Calculated properties

With AM05, we obtain for MgCd2WO6 (R3) (on the lattice of MgZn2WO6) a calculated direct band gap of 2.929 eV. With HSE06, we obtain for NaKH₂ (R3m, #160) a calculated direct band gap of 4.365 eV. With HSE06, we obtain for BaSr₂As₂ (P3̄m1, #164) a calculated direct band gap of 2.152 eV. Calculations on B₄NAs₂Bi (I4̄, #82) with HSE06 yield a calculated direct band gap of 1.156 eV and an orientationally averaged effective hole mass (harmonic average) of 0.307 m₀. Calculations on RbNaCd₂P₂ (P4mm, #99) with MS1 yield a calculated direct band gap of 0.676 eV. Calculations on Mg₂CdBN₃ (P6₃/mmc, #194) with HSE06 yield a calculated direct band gap of 0.731 eV. Calculations on Na2SrCdCl6 (Fm-3m) with HSE06 yield a calculated direct band gap of 4.951 eV. Calculations on iridarsenite (iridium diarsenide) with B1WC yield a calculated direct band gap of 1.760 eV.